DFT results

Crystal & Symmetry & Method & Result \\
\hline
Y3Ag4Ge4 & Immm & DFT (r2SCAN) & Ag-site Vzz -3.07 ×10²¹ V/m²; quadrupole asymmetry parameter for silver 0.39 \\
Al1 Au4 Ca2 Ga3 & P-4m2 & DFT (r2SCAN) & Ca-site Vzz 0.80 ×10²¹ V/m²; quadrupole asymmetry parameter for calcium 0.32; magnitude of the Ca quadrupole coupling constant 0.792 MHz; highest ν_NQR(Ca) 0.168 MHz; Al-site Vzz -1.03 ×10²¹ V/m²; quadrupole asymmetry parameter for aluminum 0.00 \\
Br8 Li2 Np1 Sn1 & P-1 & r2SCAN+U & Li-site Vzz 0.073 ×10²¹ V/m²; quadrupole asymmetry parameter for lithium 0.47; magnitude of the Li quadrupole coupling constant 0.070 MHz; highest ν_NQR(Li) 0.036 MHz; Sn-site Vzz -7.71 ×10²¹ V/m²; quadrupole asymmetry parameter for tin 0.79 \\
MgIn2Po4 & I-42m & r2SCAN+rVV10 & Mg-site Vzz 0.40 ×10²¹ V/m²; quadrupole asymmetry parameter for magnesium 0.00; magnitude of the Mg quadrupole coupling constant 1.94 MHz; highest ν_NQR(Mg) 0.582 MHz; In-site Vzz -1.38 ×10²¹ V/m²; quadrupole asymmetry parameter for indium 0.00 \\